First-principles data

Within rev-vdW-DF2//r2SCAN+rVV10, the reaction Mg* + F* + C2H6(g) → Mg(C2H5)* + HF(g) at a top Mg atom (originally bonded to 5 F) on MgF2(110) slab (1.58 nm² slab cell) (remark: not checked against measurements) is found to have a reaction energy of ligand uptake of 3.57 eV. Brittle cleavage along a (100) sheet of Si solutes occupying Mo lattice sites in molybdenum (Mo) in Im-3m (Si areal density 2.52 nm⁻², i.e. 1 per 4 in-plane primitive cells, uncharged cell, interlayer spacing 1.58 Å at the cut) was studied in DFT-r2SCAN (remark: r2SCAN probably overstates the clean faces' magnetism), where its rigid decohesion energy at an opening of 0.25 Å equals 0.454 J m⁻², its rigid decohesion energy at an opening of 0.45 Å equals 1.168 J m⁻², its rigid decohesion energy at an opening of 0.6 Å equals 1.774 J m⁻², its rigid decohesion energy at an opening of 0.65 Å equals 1.978 J m⁻², its rigid decohesion energy at an opening of 0.9 Å equals 2.963 J m⁻² and its rigid decohesion energy at an opening of 1.4 Å equals 4.542 J m⁻². Within DFT-PBEsol, zinc telluride (ZnTe) in F-43m (sheared along [-1-12] on (111), cell otherwise free to relax) is found to have a τ_true at shear strain γ = 1.4% of 0.27 GPa, a τ_true at shear strain γ = 3.5% of 0.70 GPa, a τ_true at shear strain γ = 7% of 1.46 GPa, a τ_true at shear strain γ = 10.5% of 2.27 GPa, a τ_true at shear strain γ = 14% of 3.11 GPa and a τ_true at shear strain γ = 17.5% of 3.95 GPa. Within DFT-PBEsol, the point defect S_{i} in hafnium silicate (HfSiO4) in I41/amd (in the lowest-energy configuration along its migration path) (remark: not checked against measurements) is found to have a lowest diagonal component of the elastic dipole tensor in its principal axes, for charge state +2 and a Fermi level at the valence band edge (positive if it swells the crystal) of 3.6 eV, a second-largest principal value of the elastic dipole tensor P_ij at q = +2 with the Fermi level at the valence band edge (positive sign for expansion) of 16.7 eV and a largest elastic dipole eigenvalue at charge +2, Fermi energy at the valence-band maximum (positive if the lattice expands) of 29.2 eV. Within DFT-r2SCAN, Al on Zr's site next to Ga on Zr's site in monoclinic ZrO2 in P21/c (charge 0) is found to have a net atomic charge from Bader analysis for one O atom 3.1 Å from the center of the defect of -1.30 e, an O Bader charge averaged over 2 atoms located 3.2 Å from the center of the defect of -1.36 e, a net atomic charge from Bader analysis for one Zr atom 3.2 Å from the center of the defect of 2.65 e, a net atomic charge from Bader analysis for one O atom 3.8 Å from the center of the defect of -1.34 e, a net atomic charge from Bader analysis for one O atom 3.9 Å from the center of the defect of -1.45 e and a net atomic charge from Bader analysis for one Zr atom 4.1 Å from the center of the defect of 2.66 e. An O atom (bonded to 2 In and 1 Ga; 3.28 Å from the defect) at interstitial H (charge +1; as a hydroxyl; nearest metals Ga at 2.5 Å, In at 2.6 Å, Ga at 2.7 Å, In at 2.9 Å and Ga at 2.9 Å) in amorphous InGaZnO_x (In/Ga/Zn molar ratio 2/3/1) was studied in DFT-r2SCAN (remark: not checked against measurements; a learned potential made the glass; without the cell's charged background, about 0.2 eV higher per unit of positive charge; with the core hole its sign may differ), where its O 1s binding energy shift in the initial-state approximation, relative to the O mean in the pristine film equals -0.28 eV and its defect-induced initial-state shift in the O 1s binding energy of the same atom equals 0.11 eV. Ce_Zr at the 180° domain wall on (010) in polar orthorhombic ZrO2 (space group Pca2_1) (tetragonal motif maintained across the boundary, polar layers not offset, defect with charge 0 at (0, 0, 0) in the paraelectric parent cell, 54 Å² of boundary per defect, boundary motion via O ions shifting inside their own cation tetrahedra) was studied in LDA on r2SCAN+rVV10 geometries (remark: not checked against measurements; may be far too low, as this method favours a form midway through the step), where its energy barrier for the DW to step through the point defect, easy direction of motion equals 0.129 eV, its E_a for the wall step through the defect, harder direction equals 0.260 eV and its domain-wall propagation barrier in the absence of the defect, at equal wall area equals 0.174 eV. Within PBEsol on r2SCAN geometries, Ru on Si's site in IrSi in Pnma (rich limits set by the pure elements or spontaneous vacancies, ignoring other compounds) (remark: not checked against measurements) is found to have a dissolution energy of Ru from bulk Ru (Ir-rich) of 2.33 eV and a dissolution energy of Ru from bulk Ru (Si-rich) of 3.79 eV.